First-principles data

At the r2SCAN meta-GGA level, the (110) face of AlAs (10.1 Å thick film) (remark: doubtful: it includes the strain energy of another functional's geometry) shows a surface energy of 0.87 J m-2.

According to PBE+D3(BJ), the (11$\bar{2}$0) face of ordered Ga$_{0.4}$Al$_{0.6}$As$_{0.8}$Sb$_{0.2}$ (No. 160) (6.2 Å thick film) (remark: doubtful: it includes the strain energy of another functional's geometry) has a surface energy of 0.85 J m-2.

At the PET-MAD-S 1.6 (machine-learned potential) level, the (100) face of PtNiGe (No. 59) (9.8 Å thick film) shows a surface energy of 1.28 J m-2.

According to r2SCAN meta-GGA, the (001) face of FeB-type TiSi (No. 62) (9.9 Å thick film) has a surface energy of 2.58 J m-2.

According to DFT (PBE), the (010) face of KYAl$_{8}$ (No. 12) (8.6 Å thick film) (remark: doubtful: it includes the strain energy of another functional's geometry) has a surface energy of 0.73 J m-2.

According to DFT (PBE), the (010) face of CdPbO$_{2}$ (No. 11) (8.0 Å thick film) (remark: doubtful: it includes the strain energy of another functional's geometry) has a surface energy of 0.37 J m-2.

According to DFT-LDA, the (11$\bar{2}$0) face of LiZnSb (No. 186) (6.5 Å thick film) has a surface energy of 0.61 J m-2.

At the DFT (PBE) level, the (11$\bar{2}$0) face of W$_{2}$Ag (No. 164) (9.3 Å thick film) shows a surface energy of 2.20 J m-2.

According to r2SCAN meta-GGA, the (100) face of ordered PtGe$_{0.5}$Si$_{0.5}$ (No. 51) (4.9 Å thick film) has a surface energy of 0.67 J m-2.

According to r2SCAN meta-GGA, the (010) surface of TiMo (Cmmm) (11.7 Å film) has a surface energy of 2.34 J m-2.

At the PET-OMat-S (machine-learned potential) level, the (010) surface of TiAl (C2/m) (7.3 Å film) shows a surface energy of 1.84 J m-2.

At the rSCAN level, the (111) surface of Cs2TeCl6 (Fm-3m) (17.4 Å film) (remark: doubtful: it includes the strain energy of another functional's geometry) shows a surface energy of 0.06 J m-2.

According to PET-OMAD-S+D3(BJ) (machine-learned potential), the (10$\bar{1}$0) face of GaN (11.0 Å thick film) has a surface energy of 2.15 J m-2.

At the SCAN level, the (110) surface of zinc-blende HgSe (F-43m) (4.3 Å film) (remark: doubtful: it includes the strain energy of another functional's geometry) shows a surface energy of 0.14 J m-2.

According to PET-OMAD-S (machine-learned potential), the (110) face of NaPtInPb (No. 216) (4.9 Å thick film) has a surface energy of 0.26 J m-2.

At the DFT (PBEsol) level, the (010) face of SnSi$_{2}$CGe$_{2}$ (No. 44) (3.8 Å thick film) shows a surface energy of 0.80 J m-2.